Relaxed structures from a DFT study of an O vacancy near the interface of Al2O3 on In-terminated InP(001)

They can include metastable forms and reference structures, such as a clean host or a free molecule. Learned potentials proposed many of the starting structures, and made any amorphous part.

A periodic cell (Al116H4In112O195P96, charge -1, net moment 1 μB), relaxed in HSE06:
523
Lattice="11.8136 11.8136 0 -11.8136 11.8136 0 0.3338 0.4991 31.6408" pbc="T T T"
In -5.39 5.724 0.026
O -3.937 10.835 0.121
O 7.871 10.81 0.094
In -11.308 11.959 0.077
In 0.518 11.953 0.081
In -2.84 14.897 0.137
In -0.341 18.149 0.149
In -2.839 3.081 0.168
In 2.75 3.343 0.248
In -0.313 6.318 0.179
In 2.741 15.153 0.225
In 6.078 11.837 0.438
In -5.738 11.847 0.459
In -2.896 9.228 0.911
In 8.924 9.231 0.92
In -8.891 9.102 0.983
In 2.948 9.092 0.972
P 4.532 4.761 1.558
P 4.519 16.558 1.57
P -1.519 4.658 1.705
P -4.386 13.598 1.702
P 7.421 13.581 1.708
P -1.522 16.477 1.684
P 1.549 1.718 1.821
P 1.377 7.423 1.842
P -4.493 7.482 1.782
P 7.324 7.484 1.778
P 1.554 13.534 1.816
P 1.356 19.234 1.835
P -1.169 10.769 1.862
P 10.644 10.773 1.868
P -7.268 10.627 2.047
P 4.555 10.629 2.043
In -5.905 15.087 3.149
In 0.014 3.197 3.194
In 3.071 6.075 3.224
In -2.838 12.121 3.206
In 8.975 12.118 3.22
In 0.011 15.017 3.178
In 5.905 15.078 3.157
In 3.061 17.892 3.22
In -2.958 6.093 3.268
In 0.055 9.11 3.318
In -2.956 17.902 3.26
In 0.053 20.922 3.326
In -5.836 8.985 3.376
In 5.984 8.986 3.375
In -8.835 12.144 3.39
In 2.981 12.144 3.383
P -4.42 4.632 4.743
P 1.557 4.618 4.686
P -1.438 7.579 4.718
P -4.304 10.566 4.68
P 7.512 10.561 4.689
P -7.266 13.588 4.741
P -1.431 13.586 4.741
P 4.546 13.583 4.746
P -4.418 16.447 4.739
P 1.551 16.431 4.68
P -1.443 19.39 4.718
P -1.431 1.768 4.755
P -7.385 7.576 4.786
P 4.437 7.575 4.785
P -10.251 10.555 4.796
P 1.564 10.555 4.788
In 0.042 0.24 6.208
In -2.916 3.197 6.239
In 3.014 3.181 6.223
In -5.859 6.118 6.237
In 0.086 6.117 6.174
In 5.958 6.113 6.236
In -2.878 9.084 6.204
In 8.937 9.078 6.212
In -5.805 12.031 6.175
In 6.011 12.031 6.178
In 0.04 12.057 6.192
In -2.918 15.005 6.231
In 3.01 14.997 6.219
In 0.083 17.927 6.169
In -8.8 9.089 6.282
In 3.016 9.09 6.271
P 1.544 1.693 7.686
P 4.487 4.641 7.704
P -1.398 4.663 7.676
P -4.367 7.617 7.676
P 1.533 7.589 7.691
P 7.449 7.606 7.678
P -7.285 10.573 7.686
P -1.411 10.561 7.674
P 4.53 10.569 7.679
P 10.405 10.552 7.685
P -4.36 13.495 7.694
P 1.539 13.504 7.675
P 7.454 13.496 7.697
P -1.398 16.469 7.668
P 4.485 16.455 7.701
P 1.524 19.397 7.695
In -2.87 17.942 9.148
In 0.063 3.169 9.166
In -2.868 6.149 9.152
In 3.018 6.118 9.172
In -5.83 9.086 9.179
In 0.057 9.079 9.156
In 5.978 9.075 9.17
In -8.79 12.027 9.168
In -2.878 12.022 9.176
In 3.027 12.031 9.151
In 8.94 12.025 9.176
In -5.844 14.97 9.169
In 0.053 14.97 9.159
In 5.976 14.982 9.169
In 3.011 17.926 9.17
In 0.047 20.874 9.173
P -1.396 1.685 10.647
P -4.342 4.66 10.612
P 1.534 4.654 10.636
P -1.389 7.598 10.645
P 4.519 7.57 10.634
P 7.468 10.534 10.635
P 1.535 10.56 10.613
P -7.315 13.499 10.642
P 4.5 13.501 10.628
P -4.334 16.45 10.609
P 1.535 16.442 10.627
P 4.509 19.387 10.624
P 1.522 22.361 10.624
P -4.349 10.552 10.653
P -1.4 13.49 10.653
P -1.406 19.385 10.66
In -2.853 3.209 12.105
In 3.003 3.165 12.1
In -5.801 6.126 12.122
In 6.024 6.098 12.116
In 2.987 9.038 12.056
In 8.917 9.043 12.131
In -2.856 9.078 12.125
In -5.814 12.048 12.133
In 6.018 12.049 12.093
In -2.899 14.965 12.122
In 3.015 14.972 12.101
In 0.057 17.874 12.141
In 2.984 20.841 12.061
In 0.082 6.12 12.153
In 0.086 12.02 12.153
In 11.87 12.002 12.155
P 4.507 10.506 13.449
P -7.35 10.511 13.477
P -7.27 16.413 13.549
P 1.513 1.731 13.581
P -1.387 4.645 13.629
P -4.298 7.576 13.595
P 1.552 7.617 13.615
P 10.353 10.521 13.61
P -1.408 10.551 13.614
P -4.37 13.545 13.63
P 1.556 13.535 13.611
P 7.481 13.556 13.551
P -1.382 16.363 13.629
P 4.534 16.416 13.558
P -4.313 19.348 13.641
P 1.54 19.368 13.58
In -5.79 9.147 14.942
In -8.807 11.994 14.94
In 3.124 12.015 14.93
In 3.071 6.08 14.986
In 5.964 9.101 14.974
In 3.039 17.861 15.008
In -0.006 9.019 15.134
In -2.841 12.092 15.101
In 8.938 12.113 15.082
In 6.006 14.98 15.088
In -2.858 17.788 15.128
In -0.021 20.771 15.056
In 0.008 3.132 15.17
In -2.782 6.16 15.155
In -5.947 14.923 15.165
In 0.021 14.88 15.214
P 1.368 22.449 16.348
P 1.857 4.398 16.439
P 1.609 10.613 16.395
P 7.253 10.735 16.415
P 4.667 19.319 16.382
P 4.612 7.519 16.483
P -4.511 10.733 16.454
P -7.278 13.221 16.546
P 4.706 13.274 16.491
P -4.334 16.296 16.642
P 7.519 16.405 16.605
P 1.57 16.464 16.556
P -1.249 7.468 16.726
P -1.264 13.262 16.739
P 10.487 13.374 16.655
P -1.362 19.212 16.666
In 2.997 20.853 17.312
In -2.954 9.094 17.525
In 8.838 9.148 17.5
In 3.033 14.709 17.636
In 3.112 9.076 17.756
In -5.395 18.207 17.912
In -5.433 6.406 17.951
In -9.068 14.196 18.052
In -2.875 14.658 18.124
In 8.97 14.809 18.085
In 0.425 18.006 18.325
O 1.543 19.723 18.336
In 1.384 5.787 18.39
O 1.547 7.819 18.439
In 0.717 11.911 18.419
In -5.755 12.122 18.423
In -0.07 23.362 18.425
In 6.193 12.131 18.488
O -4.498 8.089 18.608
O 7.284 8.145 18.601
O 9.808 10.66 18.592
O 1.532 13.796 18.829
O -8.882 9.989 19.221
O -4.075 13.196 19.168
O 7.84 13.314 19.164
O -7.434 15.046 19.184
O 4.406 15.028 19.182
H -2.145 4.022 19.292
H -2.227 15.781 19.273
O -3.208 10.232 19.355
O 2.132 10.281 19.401
O 4.772 9.5 19.626
O 3.193 5.893 19.706
O 3.399 17.741 19.653
Al 1.529 20.784 19.721
O -6.103 10.303 19.836
O 7.307 10.682 19.794
O 4.39 12.276 19.825
O -7.536 12.478 19.786
Al 1.037 8.711 19.856
Al 6.498 9.127 19.862
Al -4.656 9.287 19.906
O 0.618 16.474 19.855
O -5.909 17.649 19.912
O 0.631 4.568 19.964
Al 4.503 4.747 19.967
O -0.62 9.289 19.972
Al 4.597 16.563 19.975
O 6.072 17.58 19.961
Al 9.057 10.819 20.148
Al 1.105 2.862 20.22
O -0.307 11.752 20.202
Al 1.063 14.786 20.213
O 0.092 21.606 20.178
Al -1.787 10.688 20.344
Al 3.638 10.708 20.305
Al -7.778 10.81 20.314
O -0.138 18.93 20.508
Al 4.315 13.955 20.728
O 0.087 7.135 20.819
Al -7.46 14.012 20.779
O -0.428 2.332 20.974
Al -3.898 13.227 20.97
Al 7.896 13.357 20.957
O -0.439 14.313 21.015
O 2.314 8.376 21.103
O 6.183 14.012 21.13
Al 3.091 18.548 21.123
O 2.32 20.077 21.12
Al 2.999 6.8 21.195
O 9.542 12.218 21.249
O -5.61 13.984 21.167
O 2.543 14.748 21.213
O -2.444 21.243 21.171
O 2.52 2.863 21.297
Al 0.344 17.45 21.295
Al -0.817 20.404 21.334
Al 0.395 5.556 21.395
O -4.697 8.228 21.389
O 6.912 8.18 21.352
O -2.335 12.301 21.356
Al 6.067 6.629 21.523
Al -5.648 6.7 21.509
Al -0.958 8.41 21.575
O -7.154 15.823 21.591
O 4.702 15.838 21.598
O -2.341 9.654 21.707
O -3.329 14.887 21.712
O 8.495 14.915 21.688
Al -0.494 12.64 21.814
Al -1.596 3.298 22.042
O -8.67 10.622 21.955
O 3.072 10.68 22.039
Al 11.24 12.723 22.145
Al -1.592 15.131 22.121
Al -5.122 15.454 22.143
Al 6.549 15.534 22.137
O 2.022 17.462 22.081
O 4.516 18.695 22.145
O 2.045 5.621 22.169
O 4.44 6.825 22.165
O -4.554 11.957 22.172
O 7.325 12.102 22.2
O -0.966 16.796 22.32
O -0.958 4.917 22.36
O -7.583 12.939 22.389
O 4.216 13.005 22.362
Al 8.379 8.539 22.488
O -4.953 17.219 22.523
Al 3.019 4.066 22.601
O -2.046 7.416 22.635
Al 2.093 9.274 22.639
O 1.18 12.754 22.583
Al 2.986 15.9 22.569
O 6.867 17.269 22.567
O -1.944 19.337 22.565
Al 2.119 21.047 22.588
Al -3.445 8.612 22.72
O 0.277 9.151 22.675
O -10.646 12.66 22.658
O 0.3 20.902 22.703
Al -5.905 12.871 22.844
Al 5.892 12.928 22.827
Al -2.906 11.513 23.019
Al -8.998 12.053 23.026
Al 2.789 12.168 23.023
Al 8.847 11.579 23.081
O -1.024 11.53 23.275
O 10.715 11.452 23.309
O -0.959 2.272 23.378
O -0.903 14.189 23.463
Al -1.645 6.043 23.641
O -5.378 14.486 23.6
O 6.425 14.525 23.583
Al -1.627 17.946 23.582
O 8.49 9.951 23.682
O 1.555 3.718 23.8
O 2.812 8.097 23.786
O 1.556 15.565 23.765
O 2.851 19.929 23.781
O 4.082 4.727 23.905
O 7.576 7.702 23.926
O -3.35 10.008 23.92
O 4.078 16.569 23.866
Al 3.752 6.55 23.993
Al -0.084 10.282 24.014
Al 0.952 13.899 23.959
Al 3.777 18.386 23.962
Al -0.063 22.045 23.996
Al 1.141 2.02 24.051
O -4.272 7.73 24.063
O -3.055 12.94 24.168
O 8.746 12.963 24.22
Al -4.623 17.837 24.202
O 1.78 22.182 24.227
Al -4.666 6.042 24.261
O 1.731 10.337 24.28
O -2.916 17.047 24.399
O -2.952 5.228 24.46
O -0.17 6.368 24.588
O -5.726 12.253 24.626
O 6.087 12.274 24.592
O -9.046 13.03 24.575
O 2.737 13.059 24.567
O -0.149 18.208 24.565
O 5.267 6.866 24.835
Al -4.547 13.556 24.823
Al 7.228 13.602 24.829
Al 1.114 5.12 24.876
Al 1.119 16.948 24.853
O 5.261 18.659 24.876
Al -1.594 13.475 25.095
Al 10.212 13.499 25.141
Al 8.151 8.957 25.175
Al 2.376 20.8 25.236
Al -3.691 8.975 25.332
Al 2.347 8.969 25.254
O 0.191 1.484 25.418
O 2.546 5.969 25.39
O -0.865 9.585 25.429
O 0.191 13.275 25.42
Al -6.803 16.35 25.383
Al 4.964 16.393 25.387
O -5.069 16.598 25.387
O 6.71 16.591 25.424
O 2.56 17.785 25.381
O -0.858 21.398 25.414
O 6.331 9.589 25.524
O -5.498 9.581 25.631
O -2.41 19.416 25.693
O -2.415 7.615 25.784
Al -0.484 19.595 25.84
Al -3.372 4.172 25.913
Al -0.504 7.787 25.888
Al -3.341 15.975 25.873
O -1.662 3.362 25.977
Al 5.374 8.191 26.015
O -1.664 15.16 25.982
Al -6.444 8.17 26.073
Al -5.761 11.257 26.099
Al 6.045 11.254 26.06
Al -8.134 13.209 26.101
Al 3.648 13.224 26.072
O -7.221 14.772 26.144
O 4.565 14.795 26.129
O -4.042 14.347 26.251
O 7.766 14.352 26.266
O 1.198 8.32 26.393
O 3.692 8.758 26.351
O 0.982 16.131 26.441
O 1.208 20.156 26.358
O 3.693 20.582 26.36
O 0.987 4.305 26.46
O -2.13 12.309 26.508
O 9.696 12.317 26.514
O 4.538 11.833 26.748
O 8.551 9.748 26.802
O -7.275 11.819 26.787
O -3.261 9.75 26.926
Al -1.587 10.549 26.897
Al 10.227 10.542 26.872
Al 0.707 1.014 27.009
O 4.468 5.331 26.988
Al 0.711 12.815 26.996
O 4.452 17.156 27.014
Al 2.584 5.106 27.136
Al 2.568 16.922 27.133
O -0.756 6.548 27.209
O 6.522 7.485 27.216
O 0.209 11.202 27.244
Al -0.446 15.426 27.237
O -0.758 18.392 27.177
Al -2.522 18.491 27.189
O 0.22 23.022 27.222
Al -0.455 3.632 27.256
Al -2.52 6.669 27.261
O -5.283 7.465 27.264
O -9.46 13.272 27.313
O 2.352 13.263 27.314
O -4.91 12.121 27.438
O 6.905 12.112 27.404
O -3.205 16.9 27.414
O -3.209 5.077 27.457
Al -3.422 13.145 27.606
Al 8.382 13.136 27.61
Al 2.57 8.099 27.744
Al 2.561 19.923 27.735
Al -7.032 15.479 27.895
Al 4.767 15.476 27.886
O -0.32 2.032 28.047
O 1.903 6.439 28.111
O -0.303 13.837 28.05
O 1.888 18.267 28.098
Al 5.528 6.353 28.242
Al 7.625 8.898 28.179
Al -4.169 8.884 28.282
Al 5.515 18.153 28.274
O 3.042 3.814 28.356
O -1.019 9.45 28.429
O 3.027 15.624 28.353
O -1.04 21.29 28.401
O 4.129 7.557 28.528
Al 5.353 12.185 28.53
Al 0.232 17.978 28.54
O 4.123 19.382 28.529
Al 0.252 6.159 28.567
O 6.049 9.714 28.564
Al -6.452 12.2 28.565
O -6.962 13.914 28.639
O 4.85 13.906 28.619
O -5.684 16.472 28.628
O 6.117 16.455 28.642
O -3 19.332 28.601
O -2.991 7.497 28.686
O -5.731 9.695 28.662
O -0.168 4.459 28.836
O 1.983 9.548 28.842
Al 0.392 10.392 28.771
O -3.28 14.537 28.758
O 8.533 14.525 28.765
O -0.171 16.274 28.812
O 1.969 21.371 28.836
Al 0.38 22.217 28.757
Al 3.032 13.757 28.939
Al -3.954 16.112 28.894
Al 7.842 16.093 28.925
Al -8.78 13.766 28.951
O -2.623 12.174 29.064
O 9.184 12.169 29.055
O 3.663 11.969 29.335
O -8.152 11.976 29.354
Al -1.158 13.061 29.427
Al 10.637 13.072 29.428
Al 5.16 8.581 29.533
Al -6.671 8.563 29.572
Al -1.846 20.25 29.64
Al -1.808 8.426 29.689
O 8.433 9.576 29.687
O -0.337 7.141 29.821
O -3.336 9.576 29.772
O -0.368 18.96 29.791
O 6.1 7.121 29.913
O -0.028 11.733 29.905
O -0.038 23.557 29.891
O -5.751 7.091 29.952
Al -8.819 10.525 29.961
Al 3.009 10.522 29.958
Al -3.788 11.237 30.003
Al 8.015 11.228 29.979
O 6.419 12.045 30.021
O -5.387 12.057 30.046
O 1.701 2.173 30.138
O 1.71 13.985 30.141
Al 0.545 3.519 30.192
Al 0.548 15.332 30.168
O -3.733 4.843 30.637
O -3.716 16.68 30.609
O -0.933 2.519 30.732
O -7.682 9.384 30.701
O 4.166 9.394 30.688
O -0.928 14.335 30.721
H -7.584 14.875 30.836
H 4.244 14.889 30.826
O 1.269 4.756 31.212
O 1.266 16.571 31.193
O -1.453 8.449 31.441
O -9.723 10.848 31.423
O 2.111 10.845 31.424
O -1.491 20.28 31.393
In -5.043 18.057 31.634
